Simulation summary

crystal	space group	case	functional	remark	transition level above valence band (0/-1) [eV]	transition level below conduction band (0/-1) [eV]
rutile stannic oxide	P4_2/mnm, No. 136	La_Sn	DD-RSH-CAM	less sure for a partly filled d or f shell; a lower state may be missing; the host's gap may be too wide; this method missed its lab check	1.81	2.34